Computed values

r²SCAN+rVV10 predicts that a full inhibitor layer of tris(dimethylamino)(methyl)silane (bound by SiMe(NMe2)3 + H* → SiC5H15N2* + C2H7N) on amorphous SiO2 with 4.1 OH per nm² (1.45 nm² cell, 1.4 molecules per nm²) (remark: this method missed its lab check on layers' densities and losses; one patch of a glass that a learned potential made; the slab has a lower form) has a mean ΔEr per molecule of -1.34 eV and a re-adsorption reaction energy of the least strongly bound molecule of -1.28 eV.
ωB97M-V//r²SCAN+rVV10 gives O3 adsorbed at the fluorinated (-111) face of monoclinic HfO2, 18.3 F per square nanometre (molecular adsorption, coverage 0.76 nm⁻²) (remark: not checked against measurements; the surface is metastable, as it has a lower form) an Ead (negative values indicate attraction to the surface) of -0.46 eV.
r2SCAN predicts that V_O–2H complex near the interface of a-Al2O3 on a-SiO2 (z = 2.1 Å into amorphous Al2O3, with z = 0 at interface 1) (remark: one site in one model; not checked against measurements) has an energy gained by binding 2 separate interstitial H atoms from 2.1 Å into a-Al2O3 (positive if bound), EF at the bottom of the a-Al2O3 conduction band of -0.34 eV.
optB88-vdW//r²SCAN+rVV10 predicts that the reaction AlMe2(OiPr) → AlMe(OiPr)* + Me* (AlMe2(OiPr) = isopropoxodimethylaluminium) at a full inhibitor layer of bis(dimethylamino)dimethylsilane (bound by SiMe2(NMe2)2 → SiC6H17N2* + ½ H2; 1.9 per nm²) on bare (0001) face of ruthenium (1.57 nm² of surface per supercell) (remark: not checked against measurements; the inhibitors move aside, over an unknown barrier) has a reaction energy before product desorption, relative to the separated reactants of -0.94 eV.
r²SCAN + transition-state theory predicts that an O vacancy holding one H in amorphous InGaZnO4 (mean over sites) (remark: a learned potential made the glass; not checked against measurements; in r2SCAN it would probably ionise first at some sites) has a log₁₀ Γ (Γ in s⁻¹), minimum-barrier H hop between metal sites, charge +1, T = 100 °C of -11.6, a log₁₀ Γ (Γ in s⁻¹), minimum-barrier H hop between metal sites, charge +1, T = 250 °C of -4.5 and a log₁₀ Γ (Γ in s⁻¹), minimum-barrier H hop between metal sites, charge +1, T = 400 °C of -0.5.
rev-vdW-DF2 gives Hf2Zn [I4/mmm, No. 139] a highest phonon wavenumber, LO-TO splitting not included of 177 cm⁻¹, a zero-point vibrational energy (ZPVE) of 0.021 eV atom⁻¹ and a S_vib at 298 K per mole of formula units of 125.6 J/(mol K).
HSE06-D3(BJ)//r²SCAN+rVV10 with a CCSD(T) cluster correction gives the reaction Si-H* + MoO2Cl2 → Si-MoO2Cl* + HCl (ligand exchange on a hydrogen-ended surface) on H-ended Si(110), one H bonded to each top-layer Si atom (slab model with a 1.25 nm² lateral cell) (remark: not checked against measurements) an activation energy from the adsorbed state of 1.77 eV, a reverse barrier from the adsorbed products of 0.98 eV and an overall barrier height, largest energy difference between any state and a later, higher one, counting desorption of 1.77 eV.
r²SCAN on HSE06 geometries predicts that Si-site Co (Co(Si)) in 4H-silicon carbide (4H polytype, charge -2, spin 3/2, on the hexagonal site of Si, about C3v symmetry, nucleus: C with 4 Si at 1.87 to 1.90 Å, 4.77 Å from the atom with the most spin, mean of 9 alike) has a spin density integrated over the atom's Voronoi cell of 0.011 electrons.
r²SCAN ΔSCF on r²SCAN+rVV10 geometries gives a surface Al atom (bonded to 8 Al, and to O of the adsorbate; 0.3 Å above the adsorbate-free surface's top heavy atom; one of 2 alike) beside intact adsorbed acetic acid on adsorbate-free Al (111) facet (surface concentration Γ = 0.91 nm⁻²) (remark: its lab check passed, but had no case like this) an Al 2p3/2 core-electron binding energy (CEBE) from EF on a scale anchored to one measured line of 72.89 eV, a ΔEB(Al 2p3/2) relative to the substrate line of 0.24 eV, a ΔBE_initial(Al 2p3/2) vs. substrate peak of 0.07 eV and an Al 2p3/2 core-level shift from the substrate line (final-state part only) of 0.17 eV.
r2SCAN gives a Zn atom (bonded to 4 O; 2.75 Å from the defect) at interstitial H (charge -1; as a hydroxyl; nearest metals Zn at 2.3 Å, Zn at 2.4 Å, In at 2.5 Å, Zn at 2.8 Å and Zn at 3.1 Å) in amorphous In-Ga-Zn-O (In:Ga:Zn = 1:1:2) (remark: not checked against measurements; a learned potential made the glass; metals trap two of the electrons, and in HSE06 such forms are almost never as stable as charge +1; without the cell's charged background, about 0.2 eV higher per unit of positive charge; with the core hole its sign may differ) an initial-state Zn 1s core-level shift (CLS) from the mean Zn binding energy in the defect-free film of -0.16 eV and a defect-induced initial-state shift in the Zn 1s binding energy of the same atom of -0.04 eV.
r2SCAN predicts that C at the Σ5 (210)/[001] symmetric tilt GB in body-centred cubic Mo (solute coverage of one atom per 0.89 nm²) (remark: this method missed its lab check) has a min E_seg vs. interstitial solute in bulk Mo (E_seg < 0: segregation favored) of -2.31 eV.
optB88-vdW//rev-vdW-DF2 predicts that Cl loss from Si2Cl6* to give SiCl2SiCl3* and Cl* on the Si-terminated (111) facet of CoSi2 already carrying 2.7 Co adatoms per nm² (slab area 1.12 × 10⁻¹⁴ cm² per cell) (remark: the same calculation in rev-vdW-DF2 missed its lab check on clean surfaces' barriers; an adsorbate has partly split; DFT didn't follow the whole path; the saddle is mainly another motion than the bond's breaking) has an activation energy of the reverse reaction from the separately adsorbed products of 1.66 eV.